Task: estimate the GFN1-xTB (tight binding) result for InB3N4 (Amm2) (+0.75% isotropic strain within the (010) plane) (remark: doubtful: it relaxed to a cell whose proportions differ from the given one's by over 8%).
Answer: energy relative to the unstrained structure 1.967 meV per atom and ⟨σ_∥⟩ (tension positive) 3.397 GPa

Q: What does PET-OMat-S (machine-learned potential) give for HfMnCoPt (Pmmm) (remark: without LO-TO splitting)?
A: The highest Γ-point phonon frequency is 242 cm-1.

Task: estimate the rSCAN result for Cd3PbSe4 (Pm-3m) (remark: doubtful: it includes the strain energy of another functional's geometry).
Answer: formation energy -0.60 eV/atom

Q: What does HSE06+D3 give for C9Cl5N (P-1)?
A: The theoretical bandgap is 3.47 eV.